Calculated properties

Calculations on the rhombohedral Sc4P3(0001) surface in R-3m with r2SCAN yield a vacuum work function of 4.0 eV.
With r2SCAN, we obtain for the (101) surface of CaRh2B2 in Fddd a vacuum work function of 4.1 eV.
Calculations on the monoclinic TiCuLaSrO6(41-1) surface in P2/c with r2SCAN yield a vacuum work function of 5.8 eV.
With r2SCAN, we obtain for the orthorhombic Zn3Ni2La(201) surface in Pnma (spin-restricted) a vacuum work function of 3.9 eV.
With PBEsol, we obtain for the hexagonal BeNi2Ta(11-23) surface in P6_3/mmc (spin-restricted) a vacuum work function of 4.4 eV.
Calculations on the hexagonal Ir10Co8Mn2B(0001) surface in P6_3/mmc with r2SCAN yield a vacuum work function of 5.0 eV.
With r2SCAN, we obtain for the hexagonal Sc2GeSe(10-12) surface in P6_3/mmc a vacuum work function of 3.1 eV.
With r2SCAN+rVV10, we obtain for the trigonal ZnPtCs2(11-20) surface in P-3m1 a vacuum work function of 1.9 eV.
With r2SCAN, we obtain for the orthorhombic Al6Zr3Ge(130) surface in Cmmm a vacuum work function of 4.3 eV.
Calculations on the monoclinic Hf4SbN4Te(10-1) surface in P2/m with r2SCAN yield a vacuum work function of 4.8 eV.
Calculations on the (112) surface of Ti2RuAu2 in I4/mmm with r2SCAN yield a vacuum work function of 4.1 eV.
Calculations on the cubic Pt2Er(100) surface in Fd-3m with r2SCAN yield a vacuum work function of 3.7 eV.
Calculations on the tetragonal AlRe5CrV3(100) surface in I4/mmm (spin-restricted) with r2SCAN yield a vacuum work function of 4.9 eV.
Calculations on the rhombohedral IrRu3Y2(10-17) surface in R-3m with r2SCAN yield a vacuum work function of 3.5 eV.
Calculations on the AlB2-type hafnium diboride(10-11) surface with r2SCAN yield a vacuum work function of 4.3 eV. In the lab, HfB2 (P6/mmm) shows a work function of 3.6 eV (298 K).
Calculations on the (001) surface of Th4ZrAgIn2 in I4/mcm with r2SCAN yield a vacuum work function of 3.5 eV.
With r2SCAN, we obtain for the tetragonal Ag2Cu4Nb3(001) surface in I4/mmm a vacuum work function of 4.5 eV.
Calculations on the rhombohedral Zr2Sc3KS6(0001) surface in R-3m with r2SCAN yield a vacuum work function of 2.4 eV.
With r2SCAN+rVV10, we obtain for the (001) surface of Be2HfZrTe2 in P21/m a vacuum work function of 4.1 eV.
Calculations on the hexagonal ZnSrSi(10-12) surface in P6_3/mmc with r2SCAN yield a vacuum work function of 3.4 eV.
Calculations on the tetragonal AcGe3(101) surface in I4/mmm with r2SCAN yield a vacuum work function of 4.1 eV.
With r2SCAN, we obtain for the L12 Rh3Nb(111) surface a vacuum work function of 5.0 eV.
Calculations on the tetragonal In3Cu3Pd4Ni2(001) surface in P4/mmm with r2SCAN yield a vacuum work function of 3.9 eV.
With r2SCAN, we obtain for the tetragonal dimolybdenum boride(310) surface a vacuum work function of 4.5 eV.